## amorphous InGaZnO4 (cooled at 270 K/ps), Zn atom (bonded to 4 O; 3.58 Å from the defect) at interstitial H (charge +1; as a hydroxyl; nearest metals Ga at 2.5 Å, Zn at 2.5 Å, Ga at 2.7 Å, Ga at 3.4 Å and In at 3.4 Å)
LAK on r2SCAN geometries results
remark: such values missed their lab check; a learned potential made the glass
quadrupole coupling C_Q of ⁶⁷Zn: 41.1 MHz